Calculated properties

| Compound | Symmetry | Case | Method | Result |
|---|---|---|---|---|
| CsAlTe2 | I4/mcm | (100)-oriented surface, slab thickness = 13.4 Å | DFT-r2SCAN | γ_surf 0.19 J/m2 |
| RuCoNi2 | P-6m2 | (11-20)-oriented surface, slab thickness = 5.1 Å | BEEF-vdW | computed E_gap 0.00 eV |